{"compound": "indium monoselenide", "space_group": "C2/m, No. 12", "system": "-1.5% biaxial strain in the (100) plane, other dimensions held", "method": "optPBE-vdW", "direction-averaged hole mass m_h (harmonic mean) [m0]": 0.286, "strain energy [meV per atom]": 2.658, "average in-plane stress (tensile positive) [GPa]": -0.993, "observed": "unstrained InSe (γ, R3m): hole mass = 0.17 m_e (along c, photoluminescence)"}
{"compound": "InAl4BAs6", "space_group": "Cm", "method": "r²SCAN+rVV10", "direction-averaged hole mass m_h (harmonic mean) [m0]": 0.209, "median optical excitation energy [eV]": 4.605}
{"compound": "BaIn2B2O7", "space_group": "Cmcm", "method": "PBEsol", "direction-averaged hole mass m_h (harmonic mean) [m0]": 1.996}
{"compound": "double perovskite strontium aluminum tantalate", "space_group": "Fm-3m, No. 225", "system": "+1% biaxial strain in the (110) plane", "method": "PBEsol", "remark": "doubtful", "direction-averaged hole mass m_h (harmonic mean) [m0]": 1.122}
{"compound": "AlZn2SbO6", "space_group": "R3, No. 146", "method": "PBEsol", "direction-averaged hole mass m_h (harmonic mean) [m0]": 2.474, "isotropic shear modulus μ (Hill approximation) [GPa]": 96.32, "E_Hill [GPa]": 249.4, "elastic constant C11 [GPa]": 368.0, "elastic constant C12 [GPa]": 158.9}
{"compound": "ScWN3", "space_group": "R3c, No. 161", "method": "r2SCAN", "remark": "doubtful", "direction-averaged hole mass m_h (harmonic mean) [m0]": 1.385}
{"compound": "PbMnCdF6", "space_group": "P312", "method": "PBEsol+U", "direction-averaged hole mass m_h (harmonic mean) [m0]": 2.198, "maximum spin magnetic moment on a single atom [Bohr magnetons]": 4.665}
{"compound": "Na2CuSbS4", "space_group": "I-42m, No. 121", "method": "rMS-RPBEl", "remark": "doubtful", "direction-averaged hole mass m_h (harmonic mean) [m0]": 0.958}
{"compound": "Cs3NbO4", "space_group": "I-42m, No. 121", "system": "on the lattice of Rb3NbO4", "method": "PBEsol", "direction-averaged hole mass m_h (harmonic mean) [m0]": 1.804}
{"compound": "Cs2PdF6", "space_group": "Fm-3m, No. 225", "method": "PBEsol", "remark": "doubtful", "direction-averaged hole mass m_h (harmonic mean) [m0]": 5.580}
{"compound": "SrGeS2", "space_group": "P4/mmm", "method": "r2SCAN", "direction-averaged hole mass m_h (harmonic mean) [m0]": 0.116, "isotropic shear modulus μ (Hill approximation) [GPa]": 34.71, "E_Hill [GPa]": 87.22, "elastic constant C11 [GPa]": 109.3, "elastic constant C12 [GPa]": 49.40}
{"compound": "zinc antimonate", "space_group": "C2/m, No. 12", "system": "at 10 GPa", "method": "PBEsol", "remark": "doubtful", "direction-averaged hole mass m_h (harmonic mean) [m0]": 1.220}
{"compound": "tetragonal perovskite potassium niobium oxide", "system": "+2% biaxial strain in the (110) plane, other dimensions held", "method": "HSE06", "remark": "doubtful", "direction-averaged hole mass m_h (harmonic mean) [m0]": 1.462}
{"compound": "NaScW2O8", "space_group": "P-3m1, No. 164", "method": "PBEsol", "remark": "doubtful", "direction-averaged hole mass m_h (harmonic mean) [m0]": 3.597}
{"compound": "Pb2Sn2HgS5", "space_group": "Cm, No. 8", "system": "+1.5% biaxial strain in the (001) plane", "method": "SCAN+rVV10", "remark": "doubtful", "direction-averaged hole mass m_h (harmonic mean) [m0]": 0.371}
{"compound": "LaYO2Te", "space_group": "I4mm, No. 107", "method": "r2SCAN", "direction-averaged hole mass m_h (harmonic mean) [m0]": 0.500}